Computed values

Task: estimate the r2SCAN+rVV10 result for a surface Hf atom (bonded to 5 O, and to F of the adsorbate; 1.0 Å below the adsorbate-free surface's top heavy atom) beside the adsorbed product of the step WF5* → WF4* + F* (earlier: WF6 dissociates at its bond to F) on bare monoclinic HfO2(-111) (coverage 0.76 per nm²) (remark: the product may have lower forms).
Answer: shortest bond length Hf-O 1.97 Å, longest bond length Hf-O 2.17 Å and bond length Hf-F (to the adsorbate) 2.14 Å